DFT results

Compound & Symmetry & System & Functional & Remark & Result \\
\hline
C$_{10}$H$_{6}$Br$_{2}$AgI$_{4}$N$_{2}$ & #2 & on the lattice of C10H6Br2CuI4N2 & r2SCAN+D3(BJ) & doubtful: a missing or small moment may come from starting with too little spin, or none & density of states within about 0.4 eV of the Fermi energy 0.113 states/eV per atom \\
Ba3SiS & Imma & - & SG4 & without LO-TO splitting & maximum zone-center phonon frequency (no LO-TO splitting) 250 cm⁻¹ \\
Al3 In4 Sb7 & #160 & R3m order with 29% unlike pairs & hybrid DFT (HSE06) & - & formation enthalpy -0.23 eV atom⁻¹ \\
Co1 Fe1 I1 P1 & #25 & - & DFT (r2SCAN) & doubtful: it includes the strain energy of another functional's geometry & formation enthalpy 0.13 eV atom⁻¹ \\
Co1 Ni1 P2 Sr1 & #22 & F222 order & DFT (r2SCAN) & - & formation enthalpy -0.86 eV atom⁻¹ \\
Sc2CoGa2 & Amm2 & - & MACE-MPA-0 (machine-learned potential) & - & G$_{Hill}$ 42.31 GPa; aggregate Young's modulus Y (VRH) 108.3 GPa; isotropic Poisson ratio (VRH) 0.279; longitudinal wave velocity of the polycrystalline aggregate 4.975 km/s; transverse acoustic velocity v$_{T}$ in polycrystalline form 2.753 km/s; Debye temperature Θ$_{D}$ from the average sound velocity 354.1 K \\
Au2 Ba3 O1 Sr1 & #65 & - & DFT-PBEsol & doubtful & relative energy E$_{rel}$ (reference: Immm ordering) 44.79 meV per atom \\
alpha-MnMoO4-type CrVO4 & C2/m & at 3 GPa & hybrid DFT (HSE06) & - & magnetic moment per atom 0.50 μ_B/atom \\